DFT results

| crystal | symmetry | method | min. optical phonon freq. at Γ (imag. as negative) [1/cm] |
|---|---|---|---|
| Ni3Ir2PtCu9 | Cm | PET-OMat-S (machine-learned potential) | 62.01 |